Calculated properties

## Hf₂As₃S (P4mm, tetragonal)
DFT (PBEsol) results
remark: without LO-TO splitting
ω_max(Γ): 269 cm^-1